DFT results

baddeleyite-type HfO2, Tc on Hf's site, net spin 2 μB at charge +1 and 3 μB at charge 0; HISS + one-dimensional multiphonon theory with HSE06 coupling (remark: the host also self-traps holes; from an extrapolated curve; depends on where the coupling is taken; such values missed their lab check badly, and real capture can be far faster); hole capture cross section by direct multiphonon emission at room temperature for the defect in charge state 0 6.7e-17 cm²
monoclinic indium gallium zinc oxide (P2/m), nearest-neighbor Va_O–Sn_Ga pair, with an ordered cation distribution, O site with local environment 2 Ga + 2 Zn, mean neighbour distance 1.99 Å, net spin moment 0 μB when the charge is +3 and 1 μB when it is +2, in a metastable geometry when it is +3; r2SCAN + one-dimensional multiphonon theory with HSE06 coupling (remark: one charge is never the lowest (negative U); the pair isn't bound at some charges; one charge would lose its carrier to a band; the carrier changes its orbital on the way; from an extrapolated curve; near or past the s-wave limit, so it only shows fast capture; such values missed their lab check badly, and real capture can be far faster); electron-capture cross section of the +3 charge state at room temperature, direct multiphonon process 9.3e-13 cm²
monoclinic gallium sesquioxide, As_O, O site, CN = 4 (Ga), d_avg = 2.01 Å, M = 0 μB (q = +3), 1 μB (q = +2), metastable at q = +2; HSE06 + one-dimensional multiphonon theory (remark: it has rearranged away from the named sites; one charge is never the lowest (negative U); from an extrapolated curve; other routes probably dominate; such values missed their lab check badly, and real capture can be far faster); electron-capture cross section of the +3 charge state at room temperature, direct multiphonon process 2.3e-16 cm²; electron-capture cross section of the +3 charge state at 150 K, direct multiphonon process 4e-17 cm²; electron-capture cross section of the +3 charge state at 450 K, direct multiphonon process 5.1e-16 cm²; electron capture coefficient C_n at room temperature by direct multiphonon capture, initial charge state +3 5.1e-09 cm³/s; thermal activation energy of σ_n near 300 K, electron capture at q = +3 0.06 eV
wurtzite gallium mononitride, nearest-neighbor Hᵢ–Sc_Ga pair, net magnetization 1 μB (q = 0), 0 μB (q = -1); DD-r2SCAN + one-dimensional multiphonon theory with HSE06 coupling (remark: one charge is never the lowest (negative U); the pair isn't bound at some charges; such values missed their lab check badly, and real capture can be far faster); electron-capture cross section of the 0 charge state at room temperature, direct multiphonon process 2.1e-15 cm²
diamond-cubic germanium (Fd3̄m), Znᵢ, net magnetization 1 μB (q = +1), 0 μB (q = 0); r2SCAN + one-dimensional multiphonon theory with HSE06 coupling (remark: other routes probably dominate; such values missed their lab check badly, and real capture can be far faster); hole capture cross section by direct multiphonon emission at room temperature for the defect in charge state 0 4.1e-23 cm²
corundum (aluminum(III) oxide), Va_O, net magnetization 1 μB (q = +1), 0 μB (q = 0); r2SCAN + one-dimensional multiphonon theory with HSE06 coupling (remark: other routes probably dominate; such values missed their lab check badly, and real capture can be far faster); electron-capture cross section of the +1 charge state at room temperature, direct multiphonon process 1.3e-19 cm²; hole capture cross section by direct multiphonon emission at room temperature for the defect in charge state 0 1.7e-22 cm²
zinc-blende Si₀.₅Ge₀.₅ (F4̄3m), nearest-neighbor Va_Si–C_Si pair, ordered-alloy cell, N↑ − N↓ equivalent to 1 μB with defect charge -1 and 0 μB with defect charge -2; r2SCAN + one-dimensional multiphonon theory with HSE06 coupling (remark: the spin is unsure; the same atoms are lower as another defect; from an extrapolated curve; such values missed their lab check badly, and real capture can be far faster); electron-capture cross section of the -1 charge state at room temperature, direct multiphonon process 4.2e-17 cm²
alpha-quartz SiO2 (P3221), Hf on Si's site next to interstitial H, net spin 1 μB at charge 0 and 0 μB at charge -1, in a metastable form at charge -1; HSE06 + one-dimensional multiphonon theory (remark: one charge is never the lowest (negative U); one vibration describes it poorly; such values missed their lab check badly, and real capture can be far faster); electron-capture cross section of the 0 charge state at room temperature, direct multiphonon process 2.2e-17 cm²; electron-capture cross section of the 0 charge state at 150 K, direct multiphonon process 1.1e-17 cm²; electron-capture cross section of the 0 charge state at 450 K, direct multiphonon process 4.8e-17 cm²; electron capture coefficient C_n at room temperature by direct multiphonon capture, initial charge state 0 3.7e-10 cm³/s; thermal activation energy of σ_n near 300 K, electron capture at q = 0 0.04 eV